crystal	space group	system	functional	remark	result
O-atom loss on electron ionization of gaseous MoOBr (products: MoBr⁺ + O + 2 e⁻)	-	-	ωB97M-V//ωB97X-D3(BJ)	not checked against measurements; unsure, as CCSD(T) disagrees	thermodynamic threshold energy at 0 K 13.95 eV
cubic Al3Sc (scandium trialuminide)	No. 221	freestanding 0.72 nm thick membrane with (110) surface orientation, made, thickness 5 atomic layers, two Al-terminated surfaces, plus an ordered top-side N adlayer, areal density 4.2 at./nm², T = 300 K, I ∥ [001]	PBEsol on rescaled r2SCAN geometries	not checked against measurements	conductance per unit width in the ballistic limit 4.58 G₀/nm; specific ballistic conductance G_b/A 0.493 ×10¹⁵ S/m²; ballistic conductance per area normalized to the bulk value 0.843; conductivity relative to bulk at the same constant relaxation time 0.439; G_bal/G_bal,clean along the same crystal direction 0.604
wurtzite GaN	P63mc	B on Ga's site next to B on Ga's site, charge +1, spin 1/2, about C1 symmetry, nucleus: N with 1 B at 1.64 Å and 3 Ga at 1.99 to 2.01 Å, 2.49 Å from the atom with the most spin	hybrid DFT (HSE06)	-	¹⁴N isotropic hyperfine coupling constant 16.9 MHz; ¹⁴N anisotropic hyperfine constant b (A∥ = a + 2b) 4.17 MHz; e²Qq/h (¹⁴N) 0.90 MHz; η_EFG 0.38; Voronoi spin population of the atom 0.079 electrons; net s-electron spin within the atom's projector augmented-wave sphere 0.007 electrons
a-In–Ga–Zn–O with cation ratio In:Ga:Zn = 5:1:3	-	O atom (bonded to 2 In and 2 Zn at 1.94 to 2.14 Å), sample 3, generated by quenching, no defect introduced	r2SCAN with semicore states	such values missed their lab check; a learned potential made the glass	electric quadrupole coupling constant C_Q of the O-17 nucleus 2.15 MHz
bare monoclinic HfO2(001)	-	ordered monolayer of the alcohol C4H10O (R-OH → RO* + H*, R = butyl, H* on a surface anion), 3.79 molecules per nm², 1 per cell	rev-vdW-DF2	this kind of calculation missed its lab check	monolayer thickness (top atom of the uncoated surface to top atom of the molecules, excluding H) 3.6 angstrom
wurtzite AlN with Be on 2.08% of the cation sites and O on 2.08% of the anion sites	-	zero pressure, one Al47BeN47O SQS	r2SCAN+rVV10	-	calculated density 3.269 g/cm³; effective polar optical phonon frequency in the plane normal to c 675 1/cm; c-axis effective polar phonon wavenumber 623 1/cm
orthorhombic Ga (elemental gallium)	No. 63	single-crystalline, (111) top surface, I ∥ [1-10], specularity parameter p = 0 at all surfaces	r2SCAN + a Boltzmann size-effect model	the lattice has imaginary phonons at 295 K in one or more functionals	295 K resistivity of a 5 nm-thick film 19.9 μΩ-cm; 295 K resistivity of a 10 nm-thick film 15.0 μΩ-cm; 295 K resistivity of a 20 nm-thick film 12.6 μΩ-cm
elementary step MoOCl3* + * → MoCl3* + O* on Mo3Si(110) with Si termination	-	-	RPBE//rev-vdW-DF2	the barrier may be too low, as DFT didn't follow the whole path	barrier height from the adsorbed reactant to the transition state 0.40 eV; saddle-point energy with respect to the gaseous reactant -0.79 eV
a-In–Ga–Zn–O with cation ratio In:Ga:Zn = 1:1:4	-	O atom (bonded to 1 In and 3 Zn; 2.78 Å from the defect) at an O vacancy holding two H (charge 0; as two H on metals; the missing O was bonded to 4 Zn; nearest metals Zn at 1.9 Å, Zn at 2.0 Å, Zn at 2.1 Å, Zn at 2.1 Å and Zn at 3.7 Å)	DFT (r2SCAN)	not checked against measurements; a learned potential made the glass; includes a lasting rearrangement of the glass; with the core hole its sign may differ	initial-state oxygen 1s core-electron binding energy minus its mean value in the film without defects -0.03 eV; initial-state O 1s core-level binding energy shift relative to the same atom in the defect-free structure -0.47 eV
(100) surface of cubic (fluorite, Fm-3m) CeO2	-	bare, lowest termination found	r2SCAN+rVV10	not checked against measurements	surface energy 1.93 J/m²
B3 aluminium arsenide	-	chlorine incorporated on the arsenic sublattice (Cl_As), charge state +2	DFT (PBEsol)	rough, as an atom is too loosely held to be harmonic	smallest eigenvalue of the on-site force-constant matrix of Cl 1.4 eV/Å²; on-site IFC of Cl (intermediate axis) 1.6 eV/Å²; largest eigenvalue of the on-site force-constant matrix of Cl 2.1 eV/Å²
clean Ru(0001)	-	reaction Ru(tmm)(CO)3 → Ru(tmm)(CO)3* (between the inhibitors; Ru(tmm)(CO)3 = tricarbonyl(trimethylenemethane)ruthenium) at a full inhibitor layer of benzaldehyde (bound by benzaldehyde → C7H5O* + ½ H2; 2.5 per nm²), less one molecule per cell,, 10 Pa gas pressure, 1.57 nm² cell	transition-state theory on r2SCAN+rVV10	not checked against measurements; from a constrained structure, not a true saddle; the inhibitors move aside, over an unknown barrier; the top may be a constrained point on the way into the layer; with estimated vibrations	log10 of the pre-exponential factor for the reaction from the adsorbed state in s⁻¹ at 250 °C 12.1; lg(k/s⁻¹) for the reaction starting from the adsorbed state, 250 °C 7.9
CaF2-type cobalt disilicide	-	rhenium incorporated on the cobalt sublattice (Re_Co)	DFT (PBEsol)	not checked against measurements	trace of the relaxation volume tensor 9.5 Å3; minimum dE_f/dε over defect orientations for biaxial tensile strain in the (001) plane -181 meV/%; biaxial strain coefficient of the defect formation energy ((001) plane, tensile positive), highest value over all orientations -45 meV/%; strain derivative of the defect formation energy for uniaxial stress along [100] (tensile strain positive), minimum over defect orientations -56 meV/%; strain sensitivity of the defect formation energy under [100] uniaxial tensile stress, signed maximum over orientations 29 meV/%
the gas-phase dissociative ionization e⁻ + LaOBr → LaBr⁺ + O + 2 e⁻	-	-	B2GP-PLYP-D3(BJ)//ωB97X-D3(BJ)	not checked against measurements	thermodynamic threshold energy at 0 K 13.30 eV
zincblende indium monophosphide	No. 216	lithium incorporated on the indium sublattice (Li_In), charge state -2	DFT (r2SCAN)	-	Li–P distance to the 4 nearest P neighbors 2.45 angstrom; Li–P bond-stretching force constant (4 nearest P neighbours) 2.5 eV/Å²
isolated Mo atom on substrate-free 1T-PtS2 single layer with a cross-layer S vacancy pair on nearest-neighbour top and bottom sites	-	-	RPBE on r2SCAN+rVV10 geometries	the same calculation in r2SCAN+rVV10 missed its lab check; includes a lasting relaxation of the sheet; the empty opening is metastable; a lower state that displaces an atom of the sheet isn't counted	binding energy at the most stable site, relative to the free atom (positive = bound) 3.72 eV; lowest-energy-site energy with respect to an adatom on the pristine monolayer -1.92 eV
C diffusion along the Σ3 (112)[1-10] symmetric tilt grain boundary in bcc Mo	-	-	DFT (r2SCAN)	this method missed its lab check	activation energy Q for diffusion parallel to [1-10], incl. any defect formation 2.00 eV; activation energy Q for diffusion parallel to [11-1], incl. any defect formation 2.21 eV; activation energy in the easiest direction minus the bulk value 0.68 eV; Q_gb − Q_v + E_seg (minimum over directions, E_seg < 0 for segregation) -0.66 eV
CF3COOH* on diamond(100)-2×1 with singly H-terminated dimer atoms	-	molecularly adsorbed at 0.99 per nm²	r2SCAN+rVV10	-	shortest nonbonded C···H distance between adsorbate C and surface H 2.52 angstrom; largest Δr(C–F) upon adsorption 0.005 angstrom; largest Δr(C–O) upon adsorption -0.004 angstrom; largest Δr(O–H) upon adsorption 0.002 angstrom
one W atom on unsupported monolayer h-BN with a four-atom pore (one B and its three neighbours missing)	-	-	r2SCAN+rVV10	this method missed its lab check	binding energy at the most stable site, relative to the free atom (positive = bound) 3.46 eV; ΔE at the most stable site vs. bulk W 4.90 eV; lowest-energy-site energy with respect to an adatom on the pristine monolayer -3.12 eV
gas-phase reaction MoOBr3 + SiH4 → Mo(O)HBr2 + SiH3Br	-	-	CCSD(T)//PBE0-D3(BJ)	not checked against measurements	ΔrH(298 K) 14.8 kJ/mol
wz-Al0.75Sc0.25N with a cation-site Gd concentration of 12.5%	-	cell and ions relaxed to zero stress, one Al30Sc12Gd6N48 SQS cell, single ferroelectric domain	r2SCAN+rVV10	this method missed its lab check	33 component of the piezoelectric strain tensor d 21.7 pm/V; 31 component of the piezoelectric strain tensor d -8.4 pm/V; 15 component of the piezoelectric strain tensor d -3.4 pm/V; substrate-clamped piezoelectric response d33,f along c 11.69 pm/V
transition state in the aqueous cleavage of the Si-Si bond of Si(SiH3)2(OH)-SiH3 (a cluster model of silicon) by HF	-	no further explicit waters, etchant at 1 mol/L, direct path with no adduct; at this point: Si-F forms, Si-Si breaks and H transfer	ωB97M-V/SMD//B3LYP-D4	-	Si-Si Wiberg bond order (bond to the leaving group) 0.40; intrinsic atomic orbital (IAO) charge on the Si center 0.72 e; IAO charge q(Si) of the leaving atom 0.54 e; Si-F Wiberg bond order (forming bond) 0.12
N(CH3)2-covered Hf/N-terminated HfN(100)	-	1.03 nm² surface supercell	RPBE//rev-vdW-DF2	not checked against measurements; a forced packing, past saturation; the program warned about an electronic state	adlayer energy of formation normalized per adsorbate, 6.8 adsorbates per nm², reference gases CH4, NH3 and H2 3.02 eV; adlayer energy of formation normalized per adsorbate, 7.8 adsorbates per nm², reference gases CH4, NH3 and H2 3.87 eV
first intermediate in the aqueous cleavage of the Si-O bond of Si(OH)F2-OSiH3 (a cluster model of SiO2) by water (helped by acetic acid)	-	3 further explicit waters, etchant at 1 mol/L, associative path; at this point: adduct	B3LYP-D4/C-PCM	-	d(Si–O) for the bond to the leaving group 1.643 angstrom
bond-switch-generated a-SiO2 of normal density	-	reaction Si-O + H2O → Si-OH + H-O of one molecule with one Si-O bond, arithmetic mean across 3 typical bonds	r2SCAN+rVV10	barely checked against measurements; the glass is a bond-switching model; probably about 0.2 eV too low, to judge by coupled cluster on molecules; at some sites the attacked bond doesn't fully break; at some sites a higher saddle may lie on the way	transition-state energy relative to the gas-phase molecule and pristine glass 1.53 eV; activation energy E_a from the lowest-energy pre-reaction state at the bond 1.99 eV
reaction Rh(MeCp)* → Rh(cyclo[C(CH2)CHCHCHCH])* + H* on Rh(211)	-	-	rev-vdW-DF2	this method puts whole depositions too far uphill	reaction energy relative to isolated adsorbed species, without coadsorbate interactions -0.37 eV
silver cluster (n = 6) on a bare TiC(100) substrate	-	lowest-energy geometry found, no chemical reaction with the support	RPBE	the same calculation in r2SCAN+rVV10 missed its lab check	E_b/n relative to isolated adatoms (positive = attractive) 0.53 eV; detachment energy of one atom to an isolated adatom 0.76 eV; ΔE per atom relative to bulk metal 0.47 eV; E_b/n relative to isolated gas-phase atoms (positive = bound) 1.55 eV; reaction energy for dissociation into adsorbed fragments of 4 and 2 atoms 0.88 eV; reaction energy for dissociation into adsorbed fragments of 3 and 3 atoms 0.15 eV
(2×1)-reconstructed Ge(100) surface with each dimer atom capped by one H	-	surface Ge atom (bonded to 3 Ge, and to Hf of the adsorbate; 0.2 Å above the adsorbate-free surface's top heavy atom) beside the adsorbed product of the step Ge-H* + Hf(NEtMe)4 → Ge-Hf(NEtMe)3* + HNEtMe, θ = 0.78 nm⁻²	PBEsol ΔSCF on r2SCAN+rVV10 geometries	its lab check passed, but had no case like this; a 3p hole stands in for the 3d one; the product may have lower forms	Ge 3d5/2 core ionization energy (relative to the vacuum level of the surface with no adsorbate, calibrated using one experimental peak) 33.36 eV; ΔBE(Ge 3d5/2) vs. the substrate peak -0.35 eV
gas-phase reaction AlMe2(NC4H8) → AlMe2 + NC4H8	-	NC4H8: pyrrolidino	PBE0-D3(BJ)	not checked against measurements	bond-breaking enthalpy at 298 K 368.4 kJ/mol; ΔS_rxn at 298 K and 1 bar 175 J/(mol K)
4H-carborundum	-	cobalt incorporated on the carbon sublattice (Co_C), 4H polytype, C k site, charge state +1, off-site Co resembling an interstitial-vacancy pair, free-carrier scattering neglected, defect concentration 1×10²⁰ cm⁻³, directionally averaged	PBEsol (partly with r2SCAN force constants) + T-matrix and Boltzmann transport	the same calculation in r2SCAN missed its lab check on dopants that give free carriers; the defect's scattering is probably a little low; from a small supercell, whose images affect the defect strongly; rough, as a distortion around the defect is nearly unstable	lattice thermal conductivity at 300 K with defect scattering from force-constant changes only 145 W m⁻¹ K⁻¹
the gas-phase dissociation CF3OH⁻ (in loosely held pieces) → CF2OH + F⁻	-	parent molecule: trifluoromethanol	ωB97M-V//ωB97X-D3(BJ)	not checked against measurements	dissociation energy D_0 2.77 eV
isolated neutral K–Re diatomic system	-	lowest-lying state found, unrestricted orbitals	scalar-relativistic ωB97M-V	unlike r2SCAN's	number of unpaired electrons (n_α − n_β) at r = 0.9 Å 0.00; number of unpaired electrons (n_α − n_β) at r = 1.5 Å 2; number of unpaired electrons (n_α − n_β) at r = 1.6 Å 2; number of unpaired electrons (n_α − n_β) at r = 1.8 Å 2